Simulation summary

| Crystal | System | Theory | Remark | Result |
|---|---|---|---|---|
| HCOOH adsorbed on fluorinated monoclinic HfO2(001), with 7.6 bridging F per nm² | coverage 0.95 per nm², intact | r2SCAN+rVV10 | one of several forms of this termination; the surface is metastable, as it has a lower form | adsorbate charge state from Bader charge analysis (net charge, electron gain negative) 0.01 e; E_vac(after adsorption) − E_vac(before adsorption) -0.52 eV |
| RhCl(PF3)2 adsorbed on Al/Rh-terminated RhAl(110) | - | rev-vdW-DF2 | some starts fell apart, so it may be short-lived | nearest-neighbour Rh_ads–Al_surf distance 2.50 Å; minimum Rh(ads)-Rh(surf) bond distance 2.85 Å; nearest-neighbour Cl_ads–Rh_surf distance 2.43 Å; r(Rh–Cl) within the adsorbate 2.50 Å; r(Rh–P) within the adsorbate 2.21 Å; r_max(F–P), adsorbate-internal bonds 1.59 Å |